DFT results

crystal & symmetry & method & remark & E$_f$ [eV/atom] \\
\hline
Sn3PbTe4 & Pm-3m & WC & - & -0.3 \\
In5AlAs6 & P-4m2 & revTPSS & doubtful: it includes the strain energy of another functional's geometry & -0.2 \\
trigonal H$_2$O$_6$P$_2$Zr & P$\bar{3}$m1 & RPA@r²SCAN & - & -2.3 \\
orthorhombic Ba$_3$SSe$_2$ & Immm & TM & - & -2.2 \\
Ti4Ta4SiGe3 & Amm2 & PBEsol & - & -0.5 \\
cubic HfIrPdSc & F$\bar{4}$3m & mBEEF & - & -1.0 \\
rhombohedral ordered Sn$_{1.5}$Ge$_{1.5}$C$_2$ & R3m & PBEsol & - & 0.9 \\
trigonal N$_6$NbTi$_2$Zr$_3$ & P3m1 & PBEsol & - & -1.8 \\
orthorhombic CsGaHg$_2$Se$_4$ & I222 & SCAN+rVV10 & - & -0.7 \\
orthorhombic HfMgNiPd & Cmm2 & SevenNet-l3i5 (machine-learned potential) & - & -0.5 \\
rhombohedral BiK$_4$SbZn & R3m & r2SCAN & - & -0.5 \\
K3TlF4 & Pm-3m & r²SCAN-L & - & -2.6 \\
Al3GaPAsSb2 & Amm2 & PET-OMAD-S (machine-learned potential) & - & -0.2 \\
orthorhombic Ga$_6$La$_2$PtRh & Amm2 & rev-vdW-DF2 & doubtful: it includes the strain energy of another functional's geometry & -0.7 \\
orthorhombic Br$_3$ClHgNa$_2$ & Amm2 & PET-OMAD-S+D3(BJ) (machine-learned potential) & - & -1.3 \\
trigonal ordered Mg$_{0.25}$Zn$_{0.75}$Se & P3m1 & MS1 & - & -0.8 \\